Calculated properties

1. bare monoclinic ZrO2(001), ordered monolayer of the sulfonic acid C6H6O3S (R-SO3H → RSO3* + H*, R = phenyl, H* on a surface anion), 2.48 molecules per nm², 2 per cell: optB88-vdW on rev-vdW-DF2 geometries (remark: not checked against measurements; the surface may rebuild to a lower form; includes a rearrangement of the surface) reaction energy per molecule (from the uncoated surface and the gas, negative if favourable) -3.22 eV
2. transition state in the aqueous oxidation of the Si-H bond of SiH3-H by H2SO5, 3 further explicit waters, etchant at 1 mol/L, its parts already together, one-step oxidation; at this point: Si-O forms, H-O forms, Si-H breaks, O-O breaks and 2 H transfers: B3LYP-D4/C-PCM Si-H distance (bond to the leaving group) 1.596 Å, magnitude of the imaginary frequency 789 cm-1, Si-O distance (forming bond) 2.894 Å, angle between the forming bond and the bond to the leaving group 9 degrees
3. fluorinated α-Al2O3(0001) with 15.3×10¹⁴ F/cm², reaction Al* + 3 F* + 2 CH3SH(g) → Al vacancy + AlF(SCH3)2(g) + 2 HF(g) at a top Al atom (originally bonded to 3 O and 3 F), 1.37 nm² cell: r2SCAN+rVV10 (remark: this method missed its lab check on which materials etch) overall reaction energy per atom removed 6.35 eV
4. NH2NH adsorbed on Mo(110) precovered with 6.2 I per nm², 1.12 nm² cell: r2SCAN+rVV10//rev-vdW-DF2 (remark: the same calculation in rev-vdW-DF2 missed its lab check on clean surfaces) formation energy (against NH3(g) and H2(g)) 0.49 eV, change in adsorption energy from the clean surface (positive if weaker) 0.84 eV
5. rutile O2Sn (P42/mnm, #136), Sn-site Sc, charge +1, spin 1, about C2v symmetry, nucleus: Sc with 6 O at 2.01 to 2.27 Å, part of the defect, 2.27 Å from the atom with the most spin: PBEsol on HSE06 geometries (remark: transition-metal guests' couplings missed their lab check; not a gapped ground state in this method) isotropic ⁴⁵Sc hyperfine coupling a -6.81 MHz, axial ⁴⁵Sc hyperfine coupling b (A∥ = a + 2b) -0.11 MHz
6. monoclinic HfO2 (P21/c, #14), W–Mg defect pair (W_{Hf}–Mg_{Hf}), charge -1, spin 1/2, about C1 symmetry, nucleus: O with 1 W at 1.96 Å, 1 Hf at 2.03 Å and 1 Mg at 2.04 Å, 1.96 Å from the atom with the most spin: hybrid DFT (HSE06) principal ¹⁷O hyperfine value (smallest in size) 5.10 MHz, principal ¹⁷O hyperfine value (middle in size) 6.23 MHz, principal ¹⁷O hyperfine value (largest in size) -12.4 MHz, core-polarization part of the isotropic ¹⁷O hyperfine coupling 2.46 MHz
7. In-Zn-O in the amorphous phase (In:Zn at. ratio 2:1), In atom (with a share of the trapped electrons; neighbours O at 2.12, 2.19, 2.23 and 2.30 Å; nearest metal In at 2.84 Å; 4.78 Å from the defect) at an O vacancy holding one H (charge -1; as H on metal; the missing O was bonded to 4 In; nearest metals In at 2.0 Å, In at 2.2 Å, In at 2.3 Å, In at 2.6 Å and Zn at 3.5 Å): LAK on r2SCAN geometries (remark: such values missed their lab check, which had only other elements; a learned potential made the glass; it may ionize in a larger cell; metals trap two of the electrons, and in HSE06 such forms are almost never as stable as charge +1) quadrupole coupling C_Q of ¹¹⁵In -227 MHz, field-gradient asymmetry η 0.08
8. NTa (P-6m2, #187), free-standing (0001) slab, 1.3 nm thick,, 9 atomic layers, both faces Ta-terminated, with 6.7 F atoms/nm² adsorbed in an ordered layer on the top face, 300 K, current along [11-20]: RPBE on rescaled r2SCAN geometries (remark: not checked against measurements; a slightly lower magnetic state may exist; for the clean film: functionals differ widely on its moments) ratio to the clean film's ballistic conductance (along the same crystal direction) 0.601
9. Sn–O bond rupture upon HF2⁻ attack on the Sn-silicate model compound Sn(OH)3-OSi(OH)3 in aqueous media, 3 further explicit waters, etchant at 1 mol/L, an alternative to the lowest path found, a path on which the metal first binds the new group: ωB97M-V/C-PCM//B3LYP-D4 (remark: this method missed its lab check; the metal has fewer neighbors than in many solids, so may react far more easily than its film; the metal may hold too few waters; ωB97M-V's barriers on metals are below measured ones; forms with a further bridge, which can be much lower, were left out) Gibbs energy barrier at 25 °C (largest rise from the reactants or any minimum reached first) 51.3 kJ/mol
10. amorphous InGaZnO4 capped with amorphous SiO2, In atom (bonded to 4 O at 2.12 to 2.16 Å and 1 S at 2.48 Å; bonded to the added S; 0.8 Å into the amorphous InGaZnO4 from the interface) at an O vacancy with added S (charge 0; 1.5 Å into the amorphous InGaZnO4 from the interface) in a stack: PBEsol ΔSCF on HSE06 geometries (remark: atoms' shifts narrowly missed their lab check; one small model of the interface) core-level In 3d binding-energy shift (relative to the mean line inside the amorphous InGaZnO4 without the defect) 0.93 eV, initial-state part of the In 3d shift (relative to the mean line inside the amorphous InGaZnO4 without the defect) 0.95 eV, final-state (screening) part of the In 3d shift (relative to the mean line inside the amorphous InGaZnO4 without the defect) -0.02 eV
11. Si2Zr (Cmcm, #63), suspended 1.32 nm diameter [100]-oriented nanowire, 30 atoms per repeat, as Zr10Si20: PBEsol on rescaled r2SCAN geometries (remark: this method missed its lab check on elements' work functions; partly reconstructed from the ideal cut) work function 4.25 eV
12. Si0.5Ge0.5(100)-(2×1), with one Cl on each dimer atom, recoil ejection of GeCl from the surface, kick along the outward normal to the group GeCl as a whole, which has 3 Ge-Si bonds to the surface and whose Ge lies 2.09 Å below the highest atom, 1.22 nm² cell at 0 K, one trajectory after a recoil of 7.903 eV: r2SCAN molecular dynamics force pulling the GeCl back (at 14.89 fs) 3.08 eV/Å, force pulling the GeCl back (at 30.23 fs) 4.07 eV/Å, force pulling the GeCl back (at 47.64 fs) 2.85 eV/Å, force pulling the GeCl back (at 72.06 fs) 1.33 eV/Å, force pulling the GeCl back (at 95.91 fs) 1.16 eV/Å, force pulling the GeCl back (at 127.71 fs) 0.91 eV/Å
13. diamond cubic Si, O–Te defect pair (O_{i}–Te_{Si}), net spin 0 μB at charge +2 and 1 μB at charge +1: DD-r2SCAN (remark: such values missed their lab check) emission width at 0 K (electron capture at charge +2) 0.07 eV, emission width at 0 K (hole capture at charge +1) 0.08 eV
14. interstitial H near the interface of nitrided SiO2 on Si0.75Ge0.25(110) strained to Si, 5.1 Å into the amorphous SiO2 from interface 2, bonded to 1 O at charge +1, bonded to 1 Si at charge -1: hybrid DFT (HSE06) (remark: one site in one model; shallow levels aren't counted; its depth differs with its charge) stable charge with the Fermi level at the VBM of Si0.75Ge0.25 1 e, stable charge with the Fermi level at the CBM of Si0.75Ge0.25 -1 e
15. 180° domain wall parallel to (10-10) in CuI (wurtzite, P6_3mc), the zigzag inversion boundary IDB*: r2SCAN+rVV10 (remark: not checked against measurements; the functionals may have ended in unlike forms of the wall; a lower form on the path isn't counted) wall energy -16.9 mJ/m²
16. sublimation Ti2(dmae)4(C2H4O2)2(s) → Ti2(dmae)4(C2H4O2)2(g) (C2H4O2 has SMILES [O-]CC[O-]), molecular crystal, space group P-1, 1 formula unit per primitive cell: r2SCAN+rVV10//rev-vdW-DF2 (remark: the same calculation in rev-vdW-DF2 missed its lab check on differences between like compounds) static sublimation energy (no vibrations) 190.7 kJ/mol, sublimation enthalpy at 298 K 186.1 kJ/mol
17. amorphous In-Ga-Zn oxide (In:Ga:Zn = 3:2:1), O atom (bonded to 2 In, 1 Ga and 1 Zn; 2.15 Å from the defect) at an O vacancy (charge 0; the missing O was bonded to 1 In, 1 Ga and 1 Zn; nearest metals Zn at 2.1 Å, In at 2.3 Å, Ga at 2.5 Å, Ga at 2.6 Å and Zn at 3.2 Å): HSE06 on r2SCAN geometries (remark: such values missed their lab check; a learned potential made the glass) quadrupole coupling C_Q of ¹⁷O 1.96 MHz
18. Si2Ti (Cmcm, #63), Ti-site Be: optB86b-vdW on r2SCAN geometries (remark: not checked against measurements) solution energy (against bulk Be and bulk Ti) 3.75 eV
19. In-Ga-O in the amorphous phase (In:Ga at. ratio 1:5), Ga atom (bonded to 5 O; to 4 O without the defect; 3.64 Å from the defect) at an O vacancy (charge +2; the missing O was bonded to 3 Ga; nearest metals Ga at 1.8 Å, Ga at 1.9 Å, Ga at 3.3 Å, Ga at 3.5 Å and Ga at 3.6 Å): LAK on r2SCAN geometries (remark: such values missed their lab check; a learned potential made the glass; includes a lasting rearrangement of the glass) quadrupole coupling C_Q of ⁷¹Ga 11.9 MHz
20. bare Cu(111), surface Cu atom (bonded to 9 Cu, and to I of the adsorbate; 0.1 Å above the adsorbate-free surface's top heavy atom) beside intact adsorbed HI, coverage 1.14 per nm²: r2SCAN ΔSCF on r2SCAN+rVV10 geometries (remark: its lab check passed, but had no case like this; at best metastable, as a reacted form is lower) core-level Cu 2p3/2 binding energy (from the Fermi level, calibrated to one measured line) 932.74 eV, core-level Cu 2p3/2 binding-energy shift (relative to the substrate's own line) -0.06 eV, initial-state part of the Cu 2p3/2 shift (relative to the substrate's own line) -0.12 eV, final-state (screening) part of the Cu 2p3/2 shift (relative to the substrate's own line) 0.06 eV
21. initially bare diamond(100), with symmetric dimers (2×1), then modified (added F: 4.0 per nm²), recoil ejection of F from the surface, kick along the outward normal to the F atom, which has 1 F-C bond to the surface and is outermost, 1.01 nm² cell at 0 K: PBEsol on r2SCAN geometries (remark: the same calculation in r2SCAN missed its lab check on differences between elements' cohesive energies) frozen-atom removal energy (to take neutral F far away with every atom frozen) 5.70 eV
22. W substitution for Sc at the coincidence-lattice interface between Al3Sc(111) and O-terminated α-quartz SiO2(0001), one solute atom per 0.87 nm², matched at 3:4 surface cells, rotated by 30°, SiO2 strained by 1.7% and 1.7%: DFT-PBEsol (remark: not checked against measurements; an idealized interface, with no sites tried inside the SiO2; the partner has distorted; a lower structure may exist) segregation energy from a substitutional site in bulk Al3Sc (negative if bound) (most stable site) -0.62 eV
23. overall reaction 5 Ti[N(CH3)2]4(g) + 4 SiHCl3(g) → Ti5Si4(s) + 20 CH3NCH2(g) + 6 H2(g) + 12 HCl(g): CCSD(T) with measured sublimation enthalpies and rev-vdW-DF2's formation energy of the solid reaction enthalpy at 298 K 31.08 eV
24. SiHMe3 adsorbed on fluorinated bixbyite Y2O3(111), with 3.1 bridging F per nm², coverage 0.52 per nm², intact: RPBE-D3//r2SCAN+rVV10 (remark: not checked against measurements) adsorption energy (negative if bound) -0.85 eV
25. HfO4Zr (Pc, #7), Ti–C defect pair (Ti_{Hf}–C_{O}), polar orthorhombic phase, Hf and Zr in alternate (001) planes, charge +1, spin 1/2, on the O site with 2 Hf and 1 Zr at a mean 2.11 Å, about C1 symmetry, nucleus: Ti with 6 O at 1.96 to 2.33 Å and 1 C at 2.02 Å, part of the defect, 2.02 Å from the atom with the most spin: PBEsol on HSE06 geometries (remark: transition-metal guests' couplings missed their lab check; this charge is never the stable one; much of the isotropic part may be the PAW potential's error; the orbital term is left out, and may be large) isotropic ⁴⁷Ti hyperfine coupling a 1.07 MHz
26. reaction Ru(Me-amd)2(CO)2* → Ru(Me-amd)(CO)2* + Me-amd* on Ru(0001) precovered with 7.5 O per nm², 1.59 nm² cell, Me-amd: N,N'-dimethylacetamidinate: harmonic transition-state theory on optB88-vdW//rev-vdW-DF2 (remark: the same calculation in rev-vdW-DF2 missed its lab check on clean surfaces' barriers; the barrier may be far too high, as the path may not begin at the reactant's lowest pose; may be too fast, as any rise to the separated fragments isn't counted) log10 of the forward rate constant in s⁻¹ (200 °C) -3.0, log10 of the forward rate constant in s⁻¹ (300 °C) 0.1, log10 of the forward rate constant in s⁻¹ (400 °C) 2.4, log10 of the reaction probability per collision from the gas (300 °C, if the layer doesn't block it) 0.0
27. Ge(110) capped by a monolayer of H, one on each topmost Ge, etch step (*Ge)(*GeH)2GeH + F(g) → (*Ge)(*GeH)2Ge• + HF(g) (F• taking H), 1.36 nm² cell: HSE06-D3(BJ)//r2SCAN+rVV10 (remark: this method missed its lab check on barriers; a lower path may exist; no saddle was found; semilocal DFT tends to lower or remove radicals' barriers) overall barrier (largest rise from any state to a later one, desorption included) 0.19 eV
28. an adatom of Mg on free-standing monolayer 2H-MoSe2: r2SCAN+rVV10 (remark: not checked against measurements) formation energy when neutral (from hcp Mg) 1.38 eV
29. amorphous SiC:H with a hydrogen content of 42 at.% (simulation cell Si40C44H60), reaction Si-Si + H2S → Si-SH + H-Si of one molecule with one Si-Si bond, at one 2.39 Å bond picked for a low product, with the attacked Si bonded to 2 C and 2 Si, and the leaving Si to 1 H, 2 C and 1 Si at angles of 98°, 116° and 116° to the bond: r2SCAN on r2SCAN+rVV10 geometries (remark: the same calculation in r2SCAN+rVV10 missed its lab check on reaction energies; the glass is a bond-switching model) reaction energy (from the free gas and the empty glass, negative if favourable) 0.30 eV
30. Ga-Zn-O in the amorphous phase (Ga:Zn at. ratio 1:1), O atom (bonded to 2 Ga and 2 Zn; 3.05 Å from the defect) at an O vacancy holding two H (charge +2; as one H on metal and a hydroxyl; the missing O was bonded to 2 Ga and 1 Zn; nearest metals Ga at 1.9 Å, Ga at 1.9 Å, Ga at 3.5 Å, Zn at 3.8 Å and Ga at 3.8 Å): HSE06 on r2SCAN geometries (remark: such values missed their lab check; a learned potential made the glass; includes a lasting rearrangement of the glass; the sign means little, as η is near 1) quadrupole coupling C_Q of ¹⁷O 2.97 MHz
31. elementary step Rh(CO)2* → Rh(CO)* + CO* over the Al/Rh termination of RhAl(110) after deposition of 11.9 Al atoms per nm², 1.01 nm² cell: harmonic transition-state theory on optB88-vdW//rev-vdW-DF2 (remark: the same calculation in rev-vdW-DF2 missed its lab check on clean surfaces' barriers; the surface itself rearranges; the barrier may be too high, as the path starts above the reactants' lowest state) log10 of the backward rate constant in s⁻¹ (300 °C, per site at unit coverages) 4.0
32. AlAs (F-43m, #216), in shear on (001) along [110], other stresses relaxed: DFT (r2SCAN) (remark: on a k-mesh that may miss the band edges) computed band gap (at 0% shear strain) 1.81 eV, computed band gap (at 1.4% shear strain) 1.74 eV, computed band gap (at 3.5% shear strain) 1.62 eV, computed band gap (at 7% shear strain) 1.36 eV, computed band gap (at 10.5% shear strain) 1.08 eV, computed band gap (at 14% shear strain) 0.80 eV